We ran HSE06 + one-dimensional multiphonon theory on O on N's site in β-Si3N4 (space group P63/m) (on the N site with 3 Si neighbours at a mean 1.74 Å, net spin 1 μB at charge -2 and 0 μB at charge -3, in a metastable form at charge -3) (remark: it has rearranged away from the named sites; one charge is never the lowest (negative U); the repulsion is overstated; such values missed their lab check badly, and real capture can be far faster) and found that its direct multiphonon-emission cross section for conduction-band electron capture at 300 K, q = -2 is 1.5e-20 cm², its direct multiphonon-emission cross section for conduction-band electron capture at 150 K, q = -2 is 4.8e-22 cm², its direct multiphonon-emission cross section for conduction-band electron capture at 450 K, q = -2 is 7.3e-20 cm², its nonradiative electron capture coefficient at 300 K, direct multiphonon emission, for a center initially in charge state -2 is 2.1e-13 cm³/s and its local Arrhenius activation energy of the electron-capture cross-section σ$_n$ at about 300 K, trap charge -2 before capture is 0.11 eV.
We ran scalar-relativistic r²SCAN on the K–Sc pair (neutral atoms, isolated) (lowest state identified, negative values mean the scandium end is negative) and found that its μ(R = 0.2 Å) is -1.27 D, its μ(R = 0.25 Å) is -0.56 D, its μ(R = 0.3 Å) is -1.68 D, its μ(R = 0.35 Å) is -2.00 D, its μ(R = 0.4 Å) is 1.01 D and its μ(R = 0.45 Å) is 2.57 D.
We ran r²SCAN+rVV10 on the reaction Ta-N + HF → Ta-F + H-N of one molecule with one Ta-N bond in Ta$_3$N$_5$ with an amorphous structure (at one 2.16 Å bond picked as typical, with the attacked Ta bonded to 7 N, and the leaving N to 4 Ta at angles of 101°, 102° and 138° to the bond, in the product) (remark: a learned potential made the glass; other bonds change too; the molecule falls apart with no barrier; the search may have missed a lower form) and found that its r(Ta_attacked–N_leaving) is 3.12 Å, its distance between the attacked Ta and the F of the molecule is 2.15 Å, its distance of the transferred hydrogen atom from the molecule's fluorine atom is 2.01 Å and its d(N_leaving–H_transferred) is 1.03 Å.
We ran r²SCAN on r²SCAN+rVV10 geometries on a free-standing wurtzite (P6_3mc) GaN(0001) slab with 10 cation layers ((2×2) cell, F⁻(ads) on the + face, H⁺(ads) on the − face, 3 of each per 35 Å²) (remark: not checked against measurements) and found that its specific surface energy (mean of both faces, relative to the crystal and free HF at 0 K) is 0.11 J/m2, its E − E(bulk P63mc wurtzite + free HF) at 0 K is 11.8 meV per cation and its reaction energy relative to the bare film per pair of charges added to the surfaces, with uptake of HF (negative if favorable) is -4.750 eV.
We ran r²SCAN-D4/SMD//B3LYP-D4 on the aqueous cleavage of the Si-N bond of SiF3-NH2 (a cluster model of silicon nitride) by water (helped by H3PO4) (3 further explicit waters, etchant at 1 mol/L, an alternative to the lowest path found, associative path) (remark: this method missed its lab check; ωB97M-V's Si-N barriers are far below those from measured etch rates) and found that its largest free energy barrier at 25 °C measured from the reactants or any preceding minimum is 61.9 kJ mol⁻¹.
When H_i in low-density a-InGaZnO$_4$ (ρ = 5.53 g/cm³) (H bound to a pair of In atoms at distances of 1.81 and 2.04 Å, q = -1, no O closer to H than the one at 2.44 Å) is calculated with r2SCAN (remark: a learned potential made the glass; this method's wavenumbers just missed their lab check), the highest H vibrational frequency in the harmonic approximation is 1547 cm⁻¹ and the net atomic charge of H from Bader analysis is -0.41 e.
When the (210) facet of hafnium monosilicide (HfSi) (space group Pnma, #62) (outer planes as cut: Si2/Hf2/Hf2/Si2 at depths of 0.0/0.2/0.7/0.8 Å, axes: 6.9 × 3.8 × 5.2 Å) is calculated with RPBE//rev-vdW-DF2 (remark: not checked against measurements), the workfunction is 4.03 eV.
We ran RPBE//r²SCAN+rVV10 on the removal of one surface atom as SiF(g) on Si(100)(2×1)-H (one H atop each dimer atom) with 1.7 F per nm² substituted for H (1.18 nm² surface cell) (remark: not checked against measurements; an upper bound) and found that its ΔE$_{removal}$ at the most favorable site found, with any ligands drawn from the surface is 5.32 eV.